An Al_Ga center in LaPdGa (P31m) (substituted fraction x = 1/9) was studied in r2SCAN+SOC, where its density of states within about 0.4 eV of the Fermi energy equals 0.584 states/eV per atom.
A Mg_Ag center in Y5Rh2Ag (Fmmm) (substituted fraction x = 1/4) was studied in vdW-DF3-opt1, where its density of states within about 0.4 eV of the Fermi energy equals 0.958 states/eV per atom.
A Lu_Y center (14-fold site) in Y6PdIn2 (P-62m) (substituted fraction x = 1/18) was studied in DFT (LDA), where its density of states within about 0.4 eV of the Fermi energy equals 1.423 states/eV per atom.
Within DFT (r2SCAN), a neutral Va_N center (next to 1 Nb and 5 Ti) in HfTi4NbN6 (Pm) (24-atom supercell) is found to have a density of states within about 0.4 eV of the Fermi energy of 0.412 states/eV per atom.
Within mBEEF, CuCoAl (P-62m) is found to have a density of states within about 0.4 eV of the Fermi energy of 0.459 states/eV per atom, a spin polarization near EF of -17.60 % and a maximum local spin moment of 1.475 μB.
Within DFT-PBEsol, a Ga_Co center (site 2 of 3) in Ti6Co5Cu (Immm) (substituted fraction x = 1/10) (remark: doubtful: it relaxed to a cell whose proportions differ from the given one's by over 8%) is found to have a density of states within about 0.4 eV of the Fermi energy of 1.121 states/eV per atom, a spin polarization near EF of 10.37 %, a total spin moment per cell of 5.666 μB and a maximum local spin moment of 0.884 μB.
WIr2Rh (Amm2) was studied in DFT (r2SCAN), where its density of states within about 0.4 eV of the Fermi energy equals 0.596 states/eV per atom.
Within r2SCAN+SOC, Pt2NiCu5 (Pmmm) is found to have a density of states within about 0.4 eV of the Fermi energy of 0.818 states/eV per atom.
Within r2SCAN+D4+SOC, a neutral Va_Ga center (site 2 of 5) in Ga5N4P (R3m) (30-atom supercell) is found to have a density of states within about 0.4 eV of the Fermi energy of 0.262 states/eV per atom.
MgGa6Al (P4/mmm) was studied in DFT-PBEsol, where its density of states within about 0.4 eV of the Fermi energy equals 0.376 states/eV per atom.
A neutral S_Se center (site 1 of 3) in PtSSe (P3m1) (36-atom supercell) was studied in rev-vdW-DF2, where its density of states within about 0.4 eV of the Fermi energy equals 0.214 states/eV per atom.
Within DFT (LDA), Zr4Co7Ge3Si3 (R3m) is found to have a density of states within about 0.4 eV of the Fermi energy of 0.530 states/eV per atom.